DFT results

Q: What does GGA-PBE give for tetragonal Fe2CoSi (P4/mmm) (remark: without LO-TO splitting)?
A: The highest optical phonon frequency at Γ is 342 cm-1.